First-principles data

[r²SCAN ΔSCF on r²SCAN+rVV10 geometries] amorphous HfO2 with 6.7 OH per nm², As atom (bonded to 3 H, and to Hf of the surface) of intact adsorbed AsH3, coverage 0.84 per nm² (remark: not checked against measurements; one small patch, and a learned potential made the glass): ΔBE(As 3d5/2) vs. gas-phase AsH₃ (reference As bonded to 3 H) = -1.16 eV, initial-state component of the As 3d5/2 binding energy shift with respect to As coordinated by 3 H atoms in gaseous AsH₃ = 0.42 eV, screening contribution to the As 3d5/2 binding energy shift with respect to As bound to 3 H atoms in gaseous AsH₃ = -1.58 eV
[PBEsol ΔSCF on r²SCAN+rVV10 geometries] pristine α-Al₂O₃(0001), As atom (bonded to 3 H, and to Al of the surface) of intact adsorbed AsH3, adsorbed at a surface density of 0.73 × 10¹⁴ per cm² (remark: not checked against measurements): ΔBE(As 3d5/2) vs. gas-phase AsH₃ (reference As bonded to 3 H) = 0.45 eV
[PBEsol ΔSCF on r²SCAN+rVV10 geometries] gaseous trimethylarsine (AsMe3), As atom (bonded to 3 C), isolated-molecule calculation (remark: its lab check passed, but lacked some of these elements): ΔBE(As 3d5/2) vs. gas-phase AsH₃ (reference As bonded to 3 H) = -1.17 eV